{"compound": "monoclinic Pd-Au-Zn compound Pd₄Au₅Zn₂", "space_group": "P2/m, monoclinic", "method": "DFT (r2SCAN)", "spectral reflectance R(λ) at 450 nm [%]": 53, "spectral reflectance R(λ) at 550 nm [%]": 57, "spectral reflectance R(λ) at 633 nm [%]": 59, "spectral reflectance R(λ) at 650 nm [%]": 59}
{"compound": "orthorhombic Mn₂AsP", "space_group": "Pmma, orthorhombic", "method": "DFT (r2SCAN)", "spectral reflectance R(λ) at 450 nm [%]": 40, "spectral reflectance R(λ) at 550 nm [%]": 53, "spectral reflectance R(λ) at 633 nm [%]": 57, "spectral reflectance R(λ) at 650 nm [%]": 58}
{"compound": "trigonal Nb₃VC₂As₂", "space_group": "P3m1, trigonal", "method": "DFT (r2SCAN)", "spectral reflectance R(λ) at 450 nm [%]": 45, "spectral reflectance R(λ) at 550 nm [%]": 53, "spectral reflectance R(λ) at 633 nm [%]": 56, "spectral reflectance R(λ) at 650 nm [%]": 56}
{"compound": "rhombohedral Ba₂SrPt₇B₂ (barium strontium platinum boride)", "space_group": "R-3m, rhombohedral", "method": "DFT (r2SCAN)", "spectral reflectance R(λ) at 450 nm [%]": 46, "spectral reflectance R(λ) at 550 nm [%]": 48, "spectral reflectance R(λ) at 633 nm [%]": 55, "spectral reflectance R(λ) at 650 nm [%]": 56}
{"compound": "BaAsN", "space_group": "C2/m", "method": "r2SCAN+rVV10", "spectral reflectance R(λ) at 450 nm [%]": 28, "spectral reflectance R(λ) at 550 nm [%]": 18, "spectral reflectance R(λ) at 633 nm [%]": 18, "spectral reflectance R(λ) at 650 nm [%]": 19}
{"compound": "orthorhombic Ca-Pd-Cd compound Ca₂Pd₂Cd", "space_group": "Immm, orthorhombic", "method": "DFT (r2SCAN)", "spectral reflectance R(λ) at 450 nm [%]": 44, "spectral reflectance R(λ) at 550 nm [%]": 55, "spectral reflectance R(λ) at 633 nm [%]": 52, "spectral reflectance R(λ) at 650 nm [%]": 55}
{"compound": "tetragonal Y-Ir-Au-Ga compound Y₂IrAu₃Ga₄", "space_group": "P-4m2, tetragonal", "method": "DFT (r2SCAN)", "spectral reflectance R(λ) at 450 nm [%]": 46, "spectral reflectance R(λ) at 550 nm [%]": 52, "spectral reflectance R(λ) at 633 nm [%]": 56, "spectral reflectance R(λ) at 650 nm [%]": 57}
{"compound": "tetragonal La₄AsSe₃", "space_group": "I4/mmm, tetragonal", "method": "r2SCAN+rVV10", "spectral reflectance R(λ) at 450 nm [%]": 19, "spectral reflectance R(λ) at 550 nm [%]": 19, "spectral reflectance R(λ) at 633 nm [%]": 10, "spectral reflectance R(λ) at 650 nm [%]": 10}
{"compound": "NbPd6In", "space_group": "P4/mmm", "method": "DFT (r2SCAN)", "spectral reflectance R(λ) at 450 nm [%]": 64, "spectral reflectance R(λ) at 550 nm [%]": 68, "spectral reflectance R(λ) at 633 nm [%]": 62, "spectral reflectance R(λ) at 650 nm [%]": 61}
{"compound": "rhombohedral SrYS₂ (strontium yttrium sulfide)", "space_group": "R-3m, rhombohedral", "method": "DFT (r2SCAN)", "spectral reflectance R(λ) at 450 nm [%]": 5, "spectral reflectance R(λ) at 550 nm [%]": 10, "spectral reflectance R(λ) at 633 nm [%]": 52, "spectral reflectance R(λ) at 650 nm [%]": 57}
{"compound": "monoclinic Ca-Pd-Sn compound Ca₃Pd₄Sn₂", "space_group": "C2/m, monoclinic", "method": "DFT (r2SCAN)", "spectral reflectance R(λ) at 450 nm [%]": 40, "spectral reflectance R(λ) at 550 nm [%]": 52, "spectral reflectance R(λ) at 633 nm [%]": 61, "spectral reflectance R(λ) at 650 nm [%]": 63}
{"compound": "SrCuGe2", "space_group": "Cmcm", "method": "DFT (r2SCAN)", "spectral reflectance R(λ) at 450 nm [%]": 42, "spectral reflectance R(λ) at 550 nm [%]": 44, "spectral reflectance R(λ) at 633 nm [%]": 47, "spectral reflectance R(λ) at 650 nm [%]": 48}
{"compound": "tetragonal Co-Rh-Ga compound Co₂RhGa₃", "space_group": "P4/mmm, tetragonal", "method": "DFT (r2SCAN)", "spectral reflectance R(λ) at 450 nm [%]": 41, "spectral reflectance R(λ) at 550 nm [%]": 49, "spectral reflectance R(λ) at 633 nm [%]": 51, "spectral reflectance R(λ) at 650 nm [%]": 51}
{"compound": "tetragonal Ba₂Zn₄AlGe₃ (barium zinc aluminum germanide)", "space_group": "P-4m2, tetragonal", "method": "DFT (r2SCAN)", "spectral reflectance R(λ) at 450 nm [%]": 55, "spectral reflectance R(λ) at 550 nm [%]": 48, "spectral reflectance R(λ) at 633 nm [%]": 49, "spectral reflectance R(λ) at 650 nm [%]": 48}
{"compound": "monoclinic CuCoS₄ (copper cobalt sulfide)", "space_group": "P2/m, monoclinic", "method": "DFT (r2SCAN)", "spectral reflectance R(λ) at 450 nm [%]": 31, "spectral reflectance R(λ) at 550 nm [%]": 26, "spectral reflectance R(λ) at 633 nm [%]": 22, "spectral reflectance R(λ) at 650 nm [%]": 21}
{"compound": "tetragonal V-Rh-Al compound V₂RhAl₂", "space_group": "I4/mmm, tetragonal", "method": "DFT (r2SCAN)", "spectral reflectance R(λ) at 450 nm [%]": 47, "spectral reflectance R(λ) at 550 nm [%]": 50, "spectral reflectance R(λ) at 633 nm [%]": 49, "spectral reflectance R(λ) at 650 nm [%]": 49}
{"compound": "LaAuGa2", "space_group": "Cmcm", "method": "DFT (r2SCAN)", "spectral reflectance R(λ) at 450 nm [%]": 48, "spectral reflectance R(λ) at 550 nm [%]": 54, "spectral reflectance R(λ) at 633 nm [%]": 52, "spectral reflectance R(λ) at 650 nm [%]": 52}
{"compound": "orthorhombic Ni-Cu-Au compound NiCu₃Au₄", "space_group": "Pmmm, orthorhombic", "method": "DFT (r2SCAN)", "spectral reflectance R(λ) at 450 nm [%]": 56, "spectral reflectance R(λ) at 550 nm [%]": 65, "spectral reflectance R(λ) at 633 nm [%]": 71, "spectral reflectance R(λ) at 650 nm [%]": 72}
{"compound": "monoclinic Eu₂Os₃B₅ (europium osmium boride)", "space_group": "C2, monoclinic", "method": "DFT (r2SCAN)", "spectral reflectance R(λ) at 450 nm [%]": 41, "spectral reflectance R(λ) at 550 nm [%]": 41, "spectral reflectance R(λ) at 633 nm [%]": 42, "spectral reflectance R(λ) at 650 nm [%]": 41}
{"compound": "tetragonal LaNi₂GaGe (lanthanum nickel gallium germanide)", "space_group": "P4/nmm, tetragonal", "method": "DFT (r2SCAN)", "spectral reflectance R(λ) at 450 nm [%]": 41, "spectral reflectance R(λ) at 550 nm [%]": 50, "spectral reflectance R(λ) at 633 nm [%]": 56, "spectral reflectance R(λ) at 650 nm [%]": 57}
{"compound": "tetragonal Li-Mg-Hg-Ga compound Li₄Mg₂HgGa", "space_group": "P-4m2, tetragonal", "method": "DFT (r2SCAN)", "spectral reflectance R(λ) at 450 nm [%]": 62, "spectral reflectance R(λ) at 550 nm [%]": 29, "spectral reflectance R(λ) at 633 nm [%]": 63, "spectral reflectance R(λ) at 650 nm [%]": 71}
{"compound": "tetragonal Ti-Rh-Zn compound Ti₂RhZn", "space_group": "P4/mmm, tetragonal", "method": "DFT (r2SCAN)", "spectral reflectance R(λ) at 450 nm [%]": 43, "spectral reflectance R(λ) at 550 nm [%]": 53, "spectral reflectance R(λ) at 633 nm [%]": 61, "spectral reflectance R(λ) at 650 nm [%]": 61}
{"compound": "hexagonal Y-Sc compound Y₅Sc₄", "space_group": "P6₃/mcm, hexagonal", "method": "DFT (r2SCAN)", "spectral reflectance R(λ) at 450 nm [%]": 55, "spectral reflectance R(λ) at 550 nm [%]": 56, "spectral reflectance R(λ) at 633 nm [%]": 54, "spectral reflectance R(λ) at 650 nm [%]": 53}
{"compound": "tetragonal SrCo₂AsP", "space_group": "I4mm, tetragonal", "method": "DFT (r2SCAN)", "spectral reflectance R(λ) at 450 nm [%]": 33, "spectral reflectance R(λ) at 550 nm [%]": 43, "spectral reflectance R(λ) at 633 nm [%]": 43, "spectral reflectance R(λ) at 650 nm [%]": 44}
{"compound": "monoclinic Y₆P₅Te", "space_group": "C2/m, monoclinic", "method": "DFT (r2SCAN)", "spectral reflectance R(λ) at 450 nm [%]": 35, "spectral reflectance R(λ) at 550 nm [%]": 35, "spectral reflectance R(λ) at 633 nm [%]": 34, "spectral reflectance R(λ) at 650 nm [%]": 34}
{"compound": "MgGa5Al", "space_group": "P4/mmm", "method": "DFT (r2SCAN)", "spectral reflectance R(λ) at 450 nm [%]": 85, "spectral reflectance R(λ) at 550 nm [%]": 83, "spectral reflectance R(λ) at 633 nm [%]": 82, "spectral reflectance R(λ) at 650 nm [%]": 82}
{"compound": "orthorhombic Sc₂Mo₄Al₃C₃ (scandium molybdenum aluminum carbide)", "space_group": "Cmcm, orthorhombic", "method": "DFT (r2SCAN)", "spectral reflectance R(λ) at 450 nm [%]": 45, "spectral reflectance R(λ) at 550 nm [%]": 50, "spectral reflectance R(λ) at 633 nm [%]": 53, "spectral reflectance R(λ) at 650 nm [%]": 53}
{"compound": "orthorhombic La-Zn-Ga compound LaZn₂Ga", "space_group": "Amm2, orthorhombic", "method": "DFT (r2SCAN)", "spectral reflectance R(λ) at 450 nm [%]": 62, "spectral reflectance R(λ) at 550 nm [%]": 64, "spectral reflectance R(λ) at 633 nm [%]": 62, "spectral reflectance R(λ) at 650 nm [%]": 61}
{"compound": "NiAs-type FeN", "method": "DFT (r2SCAN)", "spectral reflectance R(λ) at 450 nm [%]": 51, "spectral reflectance R(λ) at 550 nm [%]": 55, "spectral reflectance R(λ) at 633 nm [%]": 60, "spectral reflectance R(λ) at 650 nm [%]": 61}
{"compound": "orthorhombic Ca₃Ge₅ (calcium germanide)", "space_group": "Cmcm, orthorhombic", "method": "DFT (r2SCAN)", "spectral reflectance R(λ) at 450 nm [%]": 57, "spectral reflectance R(λ) at 550 nm [%]": 50, "spectral reflectance R(λ) at 633 nm [%]": 48, "spectral reflectance R(λ) at 650 nm [%]": 48}
{"compound": "hexagonal Ba-Rh-Ag-Zn compound Ba₄Rh₂AgZn", "space_group": "P-6m2, hexagonal", "method": "r2SCAN+rVV10", "spectral reflectance R(λ) at 450 nm [%]": 48, "spectral reflectance R(λ) at 550 nm [%]": 46, "spectral reflectance R(λ) at 633 nm [%]": 45, "spectral reflectance R(λ) at 650 nm [%]": 44}
{"compound": "tetragonal Mg-Ga-Sn compound MgGaSn", "space_group": "I4mm, tetragonal", "method": "DFT (r2SCAN)", "spectral reflectance R(λ) at 450 nm [%]": 86, "spectral reflectance R(λ) at 550 nm [%]": 87, "spectral reflectance R(λ) at 633 nm [%]": 86, "spectral reflectance R(λ) at 650 nm [%]": 86}